Task: estimate the ωB97X-D3(BJ) result for the pre-reaction complex of the gas-phase protolysis BCl3 + (CH3)2NNH2 → BCl2NHN(CH3)2 + HCl (singlet spin state).
Answer: H–Cl separation for the bond created by the reaction 2.43 angstrom and Mayer bond order of the H–Cl bond formed in the reaction 0.06

Task: estimate the r2SCAN meta-GGA result for Au in an interstitial position (Au$_{\mathrm{i}}$) in alpha-quartz SiO$_{2}$ [P3$_{2}$21] (in its lowest form at each charge) (remark: a doubtful state; not checked against measurements).
Answer: lowest principal elastic dipole moment at charge -1 and E$_{F}$ = E$_{v}$ (positive sign: defect expands the lattice) 1.8 eV, second-largest principal value of the elastic dipole tensor P$_{ij}$ at q = -1 with the Fermi level at the valence band edge (positive sign for expansion) 13.5 eV and most positive principal value of the elastic dipole tensor for charge state -1, Fermi level pinned at the VBM (positive for an expansive defect) 15.8 eV

Task: estimate the PBEsol (partly with r2SCAN force constants) + T-matrix and Boltzmann transport result for a substitutional H impurity at the N site (HN) in w-AlN (charge -1, 1 unpaired electron, H relaxed off the site, like an interstitial beside a vacancy, no free-carrier scattering, 1e20 defects/cm³, 300 K, relaxation-time approximation) (remark: the same calculation in r2SCAN missed its lab check on dopants that give free carriers; the defect's scattering is probably a little low; leaves out scattering by the defect's spin or reorientation; the change in the bonds probably reaches beyond the atoms calculated; from a small supercell, whose images affect the defect strongly).
Answer: phonon frequency at 50% cumulative lattice thermal conductivity 4.7 THz and Λ$_{ph}$ at 50% cumulative κ$_{ph}$ 87 nm

Task: estimate the one-shot HSE06 on r2SCAN+rVV10 orbitals and geometries result for a t-ZrO$_{2}$ (101) slab in vacuum (P42/nmc, 6 cation layers) (indexed on a 3.6 × 3.6 × 5.2 Å cell, bare, doped with 1 Sr for Zr and 1 O vacancy per 45 Å² cell, dopants in the middle layers) (remark: not checked against measurements; the doped film is only metastable).
Answer: dissolution energy of rocksalt SrO with displaced host cations forming monoclinic ZrO$_{2}$ -0.027 eV per Sr

Q: What does r2SCAN+rVV10 give for a free-standing (001) film of 6 cation layers cut from polar orthorhombic (Pca21) ZrO2 (polar axis c, 1×2 cell, with 1 × (O²⁻ added on the positive face and O²⁻ taken off on the negative face) per 53 Å² cell) (remark: not checked against measurements)?
A: The interlayer separation Δz between cation planes 1 and 2 (plane 1 at the positive polar surface) is 2.572 angstrom, the interlayer separation Δz between cation planes 2 and 3 (plane 1 at the positive polar surface) is 2.513 angstrom, the interlayer separation Δz between cation planes 3 and 4 (plane 1 at the positive polar surface) is 2.511 angstrom, the interlayer separation Δz between cation planes 4 and 5 (plane 1 at the positive polar surface) is 2.559 angstrom and the interlayer separation Δz between cation planes 5 and 6 (plane 1 at the positive polar surface) is 2.564 angstrom.

Q: What does HSE06 on r2SCAN geometries give for an O atom (bonded to 3 Ga; 3.52 Å from the defect) at interstitial H (charge -1; as a hydroxyl; nearest metals Ga at 2.4 Å, Ga at 2.5 Å, Zn at 2.5 Å, Zn at 2.7 Å and In at 2.9 Å) in amorphous InGaZnO4 of low density (5.53 g/cm³) (remark: such values missed their lab check; a learned potential made the glass; metals trap two of the electrons, and in HSE06 such forms are almost never as stable as charge +1; includes a lasting rearrangement of the glass)?
A: The ¹⁷O NMR quadrupolar coupling parameter C_Q is 5.92 MHz.

Task: estimate the r2SCAN on r2SCAN+rVV10 geometries result for an N atom (bonded to 2 Si and 2 Ni of the surface) of reacted NO (split into N (on Ni and Si) and O (on Si)) on clean NiSi(010) (Pnma setting, b the shortest axis) (coverage 0.89 per nm²) (remark: the thin slab distorts; the surface is metastable, as it has a lower form; other products may be lower).
Answer: ground-state Bader charge of N -1.94 e, Bader charge of N with the core hole (hole charge included) -1.60 e and adsorbate Bader electron gain in the core-hole state (overstates charge transfer) 0.67

Task: estimate the optB88-vdW//r2SCAN+rVV10 result for tricarbonyl(trimethylenemethane)ruthenium adsorbed on a full inhibitor layer of 3-hexyne (bound by hexyne → C6H9* + ½ H2; 3.4 per nm²), less one molecule per cell, on clean (110) facet of W (1.48 nm² cell) (remark: not checked against measurements).
Answer: adsorption energy for molecular (undissociated) adsorption, negative if favorable -0.84 eV

Task: estimate the PBEsol ΔSCF on r2SCAN geometries result for a vacant Ga site (VGa) in zincblende GaAs [F$\bar{4}$3m] (charge -3, atom: As with 3 Ga at 2.42 Å, 2.2 Å from the defect) (remark: such values missed their lab check; one k-point can split like atoms by about 0.3 eV).
Answer: As 3d core-level binding energy shift from the defect-free crystal -1.19 eV

Task: estimate the r2SCAN + Boltzmann transport with a constant relaxation time result for Ir$_{4}$MgBa$_{2}$Ge$_{4}$ [Cmcm] (r2SCAN structure, axes b < a < c) (remark: this method missed its lab check on Hall coefficients for a constant mean free path; a component's sign depends on the scattering that is assumed; so anisotropic that a polycrystal's value can lie far from the mean).
Answer: low-field Hall coefficient R$_{0}$ for H ∥ a at T = 295 K 3.36 ×10⁻¹⁰ m³/C, ordinary Hall effect (OHE) coefficient in a weak b-axis magnetic field at 295 K (negative for electrons) -3.49 ×10⁻¹⁰ m³/C, R$_{H}$ (ordinary, B → 0, B ∥ c, T = 295 K, negative if electron-like) 10.6 ×10⁻¹⁰ m³/C and orientation-averaged normal Hall coefficient at 295 K (low field, negative for n-type conduction) 3.48 ×10⁻¹⁰ m³/C

Q: What does ωB97M-V/SMD//B3LYP-D4 with 12 explicit outer waters give for aqueous [Ni(C5H7NO4)(H2O)3] (octahedral, triplet, ligand bound by 1 amine N and 2 carboxyl O; ligand, in any protonation state: L-glutamate)?
A: The sum of IAO charges on the outer-shell water molecules is -0.15 e.

Q: What does rev-vdW-DF2 give for the band of the Si-H stretch of SiH bonded to Ge and two Si (one mode per cell) at the reacting site after the step GeH3* → GeH* + H2(g) (at two bonded surface atoms (Ge-GeH3 and Ge-H)) on otherwise H-passivated (110) surface of Si (1.3 nm² cell) (remark: the product may have lower forms)?
A: The ω$_{harm}$ is 2095 cm⁻¹.

Q: What does RPBE on rescaled rev-vdW-DF2 geometries give for inward oxygen diffusion at Al$_{3}$Ti(110) (Al-terminated) (1.4 O atoms/nm², from its most stable site on the surface to that up to 2.15 Å deep) (remark: not checked against measurements)?
A: The overall electronic energy barrier (w/o ZPVE) is 1.88 eV.

Task: estimate the binary-encounter-Bethe (BEB) theory on Hartree-Fock orbitals with an ωB97M-V threshold result for gaseous 1-C4F8 (name: octafluoro-1-butene) (remark: not checked against measurements).
Answer: electron-impact TICS at 100 eV 12.3 Å², electron-impact TICS at 200 eV 11.7 Å², electron-impact TICS at 500 eV 7.97 Å² and electron-impact TICS at 1000 eV 5.13 Å²

Task: estimate the r2SCAN meta-GGA result for Ta on Al's site in α-Al2O3 [R-3c] (remark: the spin is unsure).
Answer: N$_{unpaired}$ (q = +2) 0.0, N$_{unpaired}$ (q = +1) 1, N$_{unpaired}$ (q = 0) 2, N$_{unpaired}$ (q = -1) 3, N$_{unpaired}$ (q = -2) 2 and Ta local moment for q = +1 (PAW sphere) 0.73 μ_B

Q: What does PBEsol (partly with r2SCAN force constants) + T-matrix and Boltzmann transport give for interstitial Cu in zinc-blende AlAs [F-43m] (charge +1, no free-carrier scattering, 1e20 defects/cm³) (remark: the same calculation in r2SCAN missed its lab check on dopants that give free carriers; the defect's scattering is probably a little low)?
A: The κ$_{L}$ at 200 K is 38.3 W m⁻¹ K⁻¹, the κ$_{L}$ at 400 K is 22.1 W m⁻¹ K⁻¹ and the κ$_{L}$ at 600 K is 15.8 W m⁻¹ K⁻¹.